DFT results

When an O atom (bonded to 3 In and 1 Ga; 3.49 Å from the defect) at an O vacancy (charge 0; the missing O was bonded to 3 In and 1 Ga; nearest metals In at 1.5 Å, Ga at 1.8 Å, In at 2.6 Å, In at 2.7 Å and Ga at 3.2 Å) in low-density a-InGaZnO4 (ρ = 5.53 g/cm³) is calculated with r2SCAN (remark: such values missed their lab check; a learned potential made the glass; includes a lasting rearrangement of the glass), the quadrupole coupling C_Q of ¹⁷O is -2.45 MHz and the field-gradient asymmetry η is 0.64.